DFT results

| compound | symmetry | system | functional | remark | result |
|---|---|---|---|---|---|
| m-zirconia | - | fluorine-aluminum pair (F_O–Al_Zr), charge +1, spin 1/2, on the O site with 3 Zr at a mean 2.09 Å, about C1 symmetry, nucleus: O with 1 Al at 1.98 Å and 3 Zr at 2.15 to 2.34 Å, 2.68 Å from the atom with the most spin | PBEsol on HSE06 geometries | a lower, rearranged state exists | isotropic ¹⁷O hyperfine coupling a -2.04 MHz; axial ¹⁷O hyperfine coupling b (A∥ = a + 2b) -5.92 MHz; quadrupole coupling eQVzz/h of ¹⁷O 0.96 MHz; net spin on the atom (in its Voronoi cell) 0.035 electrons |
| a-In-Zn-O (cation ratio In:Zn = 2:1) | - | O atom (bonded to 2 In and 1 Zn; 3.24 Å from the defect) at an O vacancy holding two H (charge 0; as two H on metals; the missing O was bonded to 2 In and 2 Zn; nearest metals Zn at 2.1 Å, In at 2.3 Å, In at 2.5 Å, In at 3.0 Å and Zn at 3.3 Å) | LAK on r²SCAN geometries | such values missed their lab check; a learned potential made the glass; includes a lasting rearrangement of the glass | quadrupole coupling C_Q of ¹⁷O 5.38 MHz |
| one oxygen atom introduced into the amorphous Ti60Ni40 structure | - | averaged over structural models, ZPE neglected | RPBE on rescaled r²SCAN geometries | not checked against measurements; for H in metallic glasses such barriers are mostly above the measured ones; a learned potential made the glass | activation energy of permeation (per atom, from triplet O2 gas) -3.01 eV; activation energy of diffusion 1.94 eV |
| amorphous Ga-Zn oxide (Ga:Zn = 5:1) | - | O atom (bonded to 1 Ga and 2 Zn; 3.59 Å from the defect) at interstitial H (charge -1; as H on metal; nearest metals Ga at 1.5 Å, Zn at 2.2 Å, Ga at 2.7 Å, Ga at 3.0 Å and Ga at 3.3 Å) | r2SCAN meta-GGA | such values missed their lab check; a learned potential made the glass; usually not the lowest form at this charge; includes a lasting rearrangement of the glass | quadrupole coupling C_Q of ¹⁷O 5.24 MHz; field-gradient asymmetry η 0.46 |
| clean (10-10)-oriented AlN surface | - | Cl atom (in Cl3Ti; bonded to Ti, and to Al of the surface; Cl-Ti 2.49 Å, Cl-surface Al 2.27 Å) of the adsorbed product of the step TiCl4 → TiCl3* + Cl*, 1.08 nm⁻² coverage | HSE06 ΔSCF on r²SCAN+rVV10 geometries | not checked against measurements; the product may have lower forms | core-level Cl 2p3/2 binding-energy shift (relative to Cl bonded to Ti in gaseous TiCl4) -1.15 eV |
| a-Ga-Zn-O (cation ratio Ga:Zn = 1:2) | - | Ga atom (bonded to 4 O; to 5 O without the defect; 1.90 Å from the defect) at an O vacancy (charge 0; the missing O was bonded to 2 Ga and 2 Zn; nearest metals Ga at 1.5 Å, Zn at 1.5 Å, Ga at 1.9 Å, Zn at 2.9 Å and Ga at 3.5 Å) | r2SCAN meta-GGA | such values missed their lab check; a learned potential made the glass | quadrupole coupling C_Q of ⁷¹Ga -14.0 MHz; field-gradient asymmetry η 0.52 |
| CHCOH on Al/Ru-terminated RuAl(110) | - | - | rev-vdW-DF2 | - | zero-point energy change on adsorption 0.08 eV; net Bader charge on the adsorbate -1.19 e; work function change on adsorption (one adsorbate per 1.01 nm²) -0.05 eV; highest harmonic wavenumber of the adsorbate 3526 cm-1 |
| amorphous WO3 network | - | reaction W-O + HCl → W-Cl + H-O of one molecule with one W-O bond, at one 1.7 Å bond picked for a low transition state, with the attacked W bonded to 5 O, and the leaving O to 1 W | r²SCAN+rVV10 | a learned potential made the glass; other bonds change too; its cells are open ones, with large voids; the attacked bond doesn't fully break | zero-point correction to the reaction energy (from the free gas and the empty glass) 0.12 eV |
| gas-phase dissociation FeCpEt(CO)2 → FeCpEt(CO) + CO | - | - | PBE0-D3(BJ)//ωB97X-D3(BJ) | not checked against measurements; a ground state's spin is unsure | bond dissociation energy at 0 K 1.42 eV |
| tetragonal MgSe2Zn | No. 115 | iridium substitutional on zinc (Ir_Zn), ordered structure, atoms exchanged with the bulk elements | r²SCAN+rVV10 with HSE06 band edges | not checked against measurements | formation energy with Fermi level in mid gap 3.82 eV; most stable charge with Fermi level in mid gap 0.00 e |
| H_ad–Y_W complex, free-standing 2H-phase WS2 single layer | - | - | rev-vdW-DF2 | the same atoms are lower as another defect; a lower bound, as the guest's own compounds aren't counted; not checked against measurements | formation energy when neutral (W-rich, with Y from hcp Y and H from H2 gas) 1.14 eV; formation energy when neutral (S-rich, with Y from hcp Y and H from H2 gas) -1.35 eV |
| interstitial H in amorphous In-Si-Zn oxide (In:Si:Zn = 3:1:2) | - | mean over sites | HSE06 hybrid DFT | a learned potential made the glass; not checked against measurements | lowest single-hop barrier (charge +1, the proton moves to another O) 0.70 eV |
| F migration toward the Ni/Si-terminated (111) face of NiSi from just beneath it | - | lattice setting b < a < c, most weakly held atom of the F overlayer at 10.4 × 10¹⁴ atoms/cm² (8 per cell), the remaining atoms left on the surface, initial state the most stable site at depth 2.15–4.3 Å, final state the most stable site at depth ≤ 2.15 Å | BEEF-vdW on rescaled rev-vdW-DF2 geometries | not checked against measurements; a host atom moved far off its site; the saddle leads to a state with a displaced host atom; not the effective barrier, as the route passes a lower minimum that would trap the atom | energy of the saddle point relative to the starting site (without zero-point energy) 0.84 eV |
| oxygen vacancy near the a-ZrO2/a-Al2O3 interface | - | 1.9 Å into the amorphous Al2O3 from interface 1, total charge 0, reaction: the O vacancy + H2 → 2 H on its cations | HSE06 hybrid DFT | one path at one site in one model; not checked against measurements | forward barrier 1.21 eV; reverse barrier 2.40 eV; reaction energy (final less initial state) -1.19 eV |
| hydroxylated α-cristobalite SiO2(101) (single silanols, 4.9 OH/nm²) | - | O atom (in C3H9O4Si; bonded to 2 O) of the adsorbed product of the step O-SiHMe(OEt)* + O3 → O-SiH(OEt)(OOOMe)* (earlier: SiHMe(OEt)2 binds at O-H and loses OEt as EtOH), 0.61 nm⁻² coverage | r²SCAN ΔSCF on r²SCAN+rVV10 geometries | its lab check passed, but had no case like this; the product may have lower forms | initial-state part of the O 1s shift (relative to the substrate's own line) 3.04 eV |
| diamond cubic silicon | No. 227 | tellurium-gold pair (Te_Si–Au_Si), ground-state structure at each charge state q | DD-r²SCAN | - | lowest principal value of the elastic dipole (positive if it expands the crystal) (charge -1, Fermi level at the valence band top) 8.8 eV; middle principal value of the elastic dipole (positive if it expands the crystal) (charge -1, Fermi level at the valence band top) 10.3 eV; highest principal value of the elastic dipole (positive if it expands the crystal) (charge -1, Fermi level at the valence band top) 10.3 eV |
| a-Ga-Zn-O (cation ratio Ga:Zn = 1:5) | - | Zn atom (bonded to 4 O; to 5 O without the defect; 3.42 Å from the defect) at interstitial H (charge -1; as a hydroxyl; nearest metals Zn at 2.3 Å, Zn at 2.5 Å, Zn at 2.8 Å, Zn at 3.0 Å and Zn at 3.4 Å) | HSE06 on r²SCAN geometries | such values missed their lab check; a learned potential made the glass; metals trap two of the electrons, and in HSE06 such forms are almost never as stable as charge +1; includes a lasting rearrangement of the glass | quadrupole coupling C_Q of ⁶⁷Zn -20.8 MHz |
| freestanding (001)-oriented film of TiO2 in the α-PbO2 structure (Pbcn, 6 cation layers thick) | - | indexed with a = 4.5 Å, b = 5.5 Å, c = 4.9 Å, (2×1) slab, each surface with 5 adsorbed H2O per 50 Å² | LDA on r²SCAN+rVV10 geometries | not checked against measurements; these methods wrongly put other TiO2 phases below rutile | energy relative to the bulk rutile (P42/mnm) phase and free H2O at 0 K -286.2 meV per cation; energy of the crystal that it was cut from relative to the bulk rutile (P42/mnm) phase -28.2 meV per cation |
| Ge(110) with one H on every top Ge atom after H→Cl exchange of 4.4 per nm² | - | reaction H(surface) + 1/2 Cl2(g) → Cl(surface) + 1/2 H2(g), surface area of 1.36 nm² per cell | rev-vdW-DF2//r²SCAN+rVV10 | r2SCAN+rVV10 missed its lab check on metals | mean reaction energy (from zero up to this coverage) -1.57 eV |
| O on C's site near the interface of nitrided SiO2 on the polar faces of 4H-SiC | - | 6.8 Å into the 4H-SiC from interface 1, the Si face, (0001), of 4H-SiC against nitrided SiO2 | TASK | one site in one model; shallow levels aren't counted | stable charge with the Fermi level at the VBM of 4H-SiC 2 e; stable charge with the Fermi level at the CBM of 4H-SiC 0.00 e |
| amorphous form of InGaZnO4 | - | Ga atom (bonded to 4 O; 3.61 Å from the defect) at interstitial H (charge -1; as H on metal; nearest metals Ga at 1.7 Å, Zn at 1.7 Å, Zn at 2.7 Å, Ga at 3.3 Å and Ga at 3.3 Å) | r2SCAN meta-GGA | such values missed their lab check; a learned potential made the glass; usually not the lowest form at this charge; includes a lasting rearrangement of the glass | quadrupole coupling C_Q of ⁷¹Ga 24.9 MHz; field-gradient asymmetry η 0.59 |
| tetragonal strontium titanate | No. 140 | technetium substitutional on titanium (Tc_Ti), charge +2, spin 1/2, about C1 symmetry, nucleus: Tc with 6 O at 1.82 to 1.98 Å, part of the defect and with the most spin | HSE06 hybrid DFT | not checked against measurements; some of the distortion may be the host's own | quadrupole coupling eQVzz/h of ⁹⁹Tc -10.4 MHz; field-gradient asymmetry η 0.37 |
| gas-phase reaction GaBr3(py) → GaBr3 + pyridine | - | py: pyridine | ωB97M-V//PBE0-D3(BJ) | this method missed its lab check | Gibbs energy of reaction at 500 K and 1 bar 52 kJ/mol; Gibbs energy of reaction at 700 K and 1 bar 17 kJ/mol |
| gaseous MoCl3(NCMe) | - | name: (acetonitrile)trichloromolybdenum | B2GP-PLYP-D3(BJ)//ωB97X-D3(BJ) | not checked against measurements | anion vertical detachment energy (the anion is rearranged) 3.02 eV |
| ferroelectric Pca2_1 Hf0.5Zr0.5O2(001) film sandwiched between Ti-terminated TiN(111) electrodes under short-circuit conditions | - | 8 cation planes thick, ordered alloy, rock-salt TiN strained to fit the film, abrupt single-domain model, polarization counted from cubic fluorite, with Ru in place of the metal of the electrode's first plane at its top interface, polarized away from the top interface, planes counted from the interface that the polarization points away from | r²SCAN+rVV10 | not checked against measurements; the film became distorted at an interface | density of states at the Fermi level in cation plane 1 0.026 per eV per cation; density of states at the Fermi level in cation plane 2 0.0016 per eV per cation; density of states at the Fermi level in cation plane 3 0.00017 per eV per cation; density of states at the Fermi level in cation plane 4 8.2e-05 per eV per cation; density of states at the Fermi level in cation plane 5 0.00066 per eV per cation; density of states at the Fermi level in cation plane 6 0.0098 per eV per cation |
| rhombohedral perovskite lanthanum aluminate | - | strontium-nitrogen pair (Sr_La–N_O), charge +2, atom: N with 2 O at 1.46 to 1.52 Å, 1 Al at 1.83 Å, 1 La at 2.40 Å and 1 Sr at 2.64 Å, part of the defect | HSE06 ΔSCF on r²SCAN geometries | such values missed their lab check | core-level N 1s binding-energy shift (relative to N on O's site at charge -1) 6.73 eV |
| 4H-silicon carbide | No. 186 | fluorine-carbon pair (F_C–C_Si), 4H polytype, charge 0, spin 1/2, on the hexagonal site of Si and the quasi-cubic site of C, about Cs symmetry, nucleus: C with 3 C at 1.57 Å, part of the defect and with the most spin | HSE06 hybrid DFT | - | isotropic ¹³C hyperfine coupling a 109 MHz; axial ¹³C hyperfine coupling b (A∥ = a + 2b) 63.8 MHz; net spin on the atom (in its Voronoi cell) 0.598 electrons; net s spin on the atom (in its PAW sphere) 0.027 electrons; net p spin on the atom (in its PAW sphere) 0.348 electrons |
| Ru(0001) with hcp-site O at one-quarter-monolayer coverage in a (2×2) arrangement | - | band of the symmetric C-H stretch of CH3 bonded to C (one mode per cell) at the reacting site after the step ZnEt2 → ZnEt* + Et*, in-plane cell area of 1.0 nm² | DFT (PBEsol) | such values missed their lab check in r2SCAN+rVV10; the product may have lower forms | harmonic wavenumber 2927 cm-1 |
| amorphous oxide with a metal composition of In:Ga:Zn = 4:1:1 | - | hydroxyl's O at interstitial H (charge +1) | r²SCAN with a full core hole | such values missed their lab check; a learned potential made the glass; some sites aren't minima in HSE06; some sites include a lasting rearrangement of the glass | onset of the O K-edge absorption (where the cross-section reaches 0.25 Mb, with 1 eV broadening, calibrated to ZnO's measured peak, mean over 30 sites) 533.28 eV; onset of the O K-edge absorption (where the cross-section reaches 0.25 Mb, with 1 eV broadening, calibrated to ZnO's measured peak, lowest of 30 sites) 532.62 eV; onset of the O K-edge absorption (where the cross-section reaches 0.25 Mb, with 1 eV broadening, calibrated to ZnO's measured peak, highest of 30 sites) 534.05 eV; scatter (1σ) of the onset of the O K-edge absorption (over 30 sites) 0.33 eV; onset of the O K-edge absorption (where the cross-section reaches 0.25 Mb, with 1 eV broadening, calibrated to ZnO's measured peak, mean over the 4 sites where it's bonded to 2 In) 533.02 eV; onset of the O K-edge absorption (where the cross-section reaches 0.25 Mb, with 1 eV broadening, calibrated to ZnO's measured peak, mean over the 4 sites where it's bonded to 2 In and 1 Ga) 533.47 eV |
| the aqueous cleavage of the Ti-O bond of Ti(OSiH3)2(OH)-OSiH3 (a cluster model of a silicate of Ti) by HF with H3O⁺ | - | 3 further explicit waters, etchant at 1 mol/L, its parts already together, a path on which the metal first binds the new group | PBE0-D3(BJ)/SMD//B3LYP-D4 | this method missed its lab check; the metal has fewer neighbors than in many solids, so may react far more easily than its film; the metal may hold too few waters; ωB97M-V's barriers on metals are below measured ones; forms with a further bridge, which can be much lower, were left out | Gibbs energy barrier at 25 °C (largest rise from the reactants or any minimum reached first) 30.4 kJ/mol; log10 of the Eyring rate per bond in s⁻¹ (25 °C, 1 mol/L of preassociated etchant) 7.5 |
| Hf/C co-substituted wurtzite Al0.67Sc0.33N (2.08% of cation sites Hf, 2.08% of anion sites C) | - | no applied stress, one quasirandom Al31Sc16HfCN47 supercell, single-domain homogeneous reversal by way of the h-BN-type structure | r²SCAN+rVV10 | - | mean travel of the anions relative to the cations 0.999 Å; effective charge of an anion over its travel -3.04 e |
| bulk MgF2 | P42/mnm | etch reaction MgF2(s) + 2 HI(g) → MgI2(g) + 2 HF(g) | rev-vdW-DF2//r²SCAN+rVV10 | only r2SCAN+rVV10 has a lab check's verdict | overall reaction energy per atom removed 3.46 eV |